DFT results

rock salt GaN with Zn on 8.33% of the cation sites and Ti on 8.33% of the cation sites (stress-free, one quasi-random Ga40Zn4Ti4N48 cell) was studied in DFT (LDA) (remark: the same calculation in r2SCAN+rVV10 missed its lab check), where its ΔE relative to wurtzite equals 700.7 meV per formula unit.
B1-phase AlN with Mg occupying 16.7% and V occupying 8.33% of cation sites (stress-free, one quasi-random Al36Mg8V4N48 cell) was studied in DFT (LDA) (remark: the same calculation in r2SCAN+rVV10 missed its lab check), where its ΔE relative to wurtzite equals 96.8 meV per formula unit.
Within DFT (LDA), ZB AlN containing 4.17% zinc and 4.17% zirconium (cation basis) (stress-free, one quasi-random Al44Zn2Zr2N48 cell) (remark: not checked against measurements) is found to have a ΔE relative to wurtzite of 56.6 meV per formula unit.
Within DFT-PBEsol, layered hexagonal (held flat) AlN with Lu on 8.33% of the cation sites (stress-free, one quasi-random Al44Lu4N48 cell) (remark: not checked against measurements) is found to have a ΔE relative to wurtzite of 164.6 meV per formula unit.
Within r2SCAN+rVV10, planar-constrained hexagonal h-GaN with 8.33% of the cations replaced by Ca and 8.33% by Hf (stress-free, one quasi-random Ga40Ca4Hf4N48 cell) (remark: not checked against measurements) is found to have a ΔE relative to wurtzite of 341.1 meV per formula unit.
Within DFT-PBEsol, rock salt Al0.67Sc0.33N with Ca on 4.17% of the cation sites and O on 4.17% of the anion sites (stress-free, one quasi-random Al30Sc16Ca2N46O2 cell) (remark: the same calculation in r2SCAN+rVV10 missed its lab check) is found to have a ΔE relative to wurtzite of 59.4 meV per formula unit.
Within HSE06 on r2SCAN+rVV10 geometries, rock salt-type AlN:Sc (29.2% of cations) (stress-free, one quasi-random Al34Sc14N48 cell) (remark: the same calculation in r2SCAN+rVV10 missed its lab check) is found to have a ΔE relative to wurtzite of 132.7 meV per formula unit.
Within DFT (LDA), planar-constrained hexagonal h-GaN with 12.5% of the cations replaced by Mg and 12.5% by Ti (stress-free, one quasi-random Ga36Mg6Ti6N48 cell) (remark: not checked against measurements) is found to have a ΔE relative to wurtzite of 279.5 meV per formula unit.
Within HSE06 on r2SCAN+rVV10 geometries, layered hexagonal (held flat) GaN with O on 12.5% of the anion sites and compensating vacancies on 4.17% of the cation sites (stress-free, Ga46N42O6 cell) (remark: not checked against measurements) is found to have a ΔE relative to wurtzite of 433.7 meV per formula unit.
rock salt-type ZnO:Sr (4.17% of cations) (stress-free, one quasi-random Zn46Sr2O48 cell) was studied in HSE06 on r2SCAN+rVV10 geometries (remark: the same calculation in r2SCAN+rVV10 missed its lab check), where its ΔE relative to wurtzite equals 268.3 meV per formula unit.
Within HSE06 on r2SCAN+rVV10 geometries, layered hexagonal phase of Al0.83Sc0.17N with a gallium cation fraction of 33.3%, constrained to stay flat (stress-free, one quasi-random Al24Ga16Sc8N48 cell) (remark: not checked against measurements) is found to have a ΔE relative to wurtzite of 250.3 meV per formula unit.
Within DFT-PBEsol, layered h-AlN (constrained flat) with 25% In on the cation sublattice and the dopants restricted to every other c-plane (stress-free, Al36In12N48 cell) (remark: not checked against measurements) is found to have a ΔE relative to wurtzite of 346.6 meV per formula unit.
vacancy-compensated Ge-doped zinc-blende Al0.75Sc0.25N (Ge on 12.5% and vacancies on 4.17% of cation sites) (stress-free, one quasi-random Al28Sc12Ge6N48 cell) was studied in DFT-r2SCAN (remark: not checked against measurements), where its ΔE relative to wurtzite equals 90.2 meV per formula unit.
Lu-substituted GaN in the zinc blende structure, with a Lu cation site fraction of 25% (stress-free, one quasi-random Ga36Lu12N48 cell) was studied in DFT-r2SCAN (remark: not checked against measurements), where its ΔE relative to wurtzite equals 63.1 meV per formula unit.
Within DFT (LDA), layered hexagonal phase of AlN with a lutetium cation fraction of 50%, constrained to stay flat (stress-free, one quasi-random Al24Lu24N48 cell) (remark: not checked against measurements) is found to have a ΔE relative to wurtzite of 77.5 meV per formula unit.
Within HSE06 on r2SCAN+rVV10 geometries, layered hexagonal phase of Al0.67Sc0.33N with a gadolinium cation fraction of 12.5%, constrained to stay flat (stress-free, one quasi-random Al26Sc16Gd6N48 cell) (remark: not checked against measurements) is found to have a ΔE relative to wurtzite of 111.4 meV per formula unit.
Within DFT (LDA), B1-phase AlN with Mg occupying 4.17% and V occupying 2.08% of cation sites (stress-free, one quasi-random Al45Mg2VN48 cell) (remark: the same calculation in r2SCAN+rVV10 missed its lab check) is found to have a ΔE relative to wurtzite of 164.2 meV per formula unit.
layered hexagonal phase of ZnO with a beryllium cation fraction of 8.33%, constrained to stay flat (stress-free, one quasi-random Zn44Be4O48 cell) was studied in r2SCAN+rVV10 (remark: not checked against measurements), where its ΔE relative to wurtzite equals 139.7 meV per formula unit.
zb-Al0.83Sc0.17N:O (12.5% of anion sites) with compensating cation vacancies (4.17% of cation sites) (stress-free, one quasi-random Al38Sc8N42O6 cell) was studied in r2SCAN+rVV10 (remark: not checked against measurements), where its ΔE relative to wurtzite equals 68.4 meV per formula unit.
Within DFT-r2SCAN, zinc blende AlN with La on 8.33% of the cation sites (stress-free, one quasi-random Al44La4N48 cell) (remark: not checked against measurements) is found to have a ΔE relative to wurtzite of 13.3 meV per formula unit.
Sc-substituted GaN in the zinc blende structure, with a Sc cation site fraction of 16.7% (stress-free, one quasi-random Ga40Sc8N48 cell) was studied in HSE06 on r2SCAN+rVV10 geometries (remark: not checked against measurements), where its ΔE relative to wurtzite equals 49.9 meV per formula unit.
Within DFT-r2SCAN, vacancy-compensated Sn-doped zinc-blende Zn0.67Mg0.33O (Sn on 2.08% and vacancies on 2.08% of cation sites) (stress-free, one quasi-random Zn30Mg16SnO48 cell) (remark: not checked against measurements) is found to have a ΔE relative to wurtzite of 40.2 meV per formula unit.
rock salt-type GaN:Sc (50% of cations) (stress-free, one quasi-random Ga24Sc24N48 cell) was studied in HSE06 on r2SCAN+rVV10 geometries (remark: the same calculation in r2SCAN+rVV10 missed its lab check), where its ΔE relative to wurtzite equals 130.5 meV per formula unit.
Within HSE06 on r2SCAN+rVV10 geometries, layered hexagonal (held flat) AlN with Sc on 25% of the cation sites, with the dopants filling adjacent basal planes in turn (stress-free, Al36Sc12N48 cell) (remark: not checked against measurements) is found to have a ΔE relative to wurtzite of 124.3 meV per formula unit.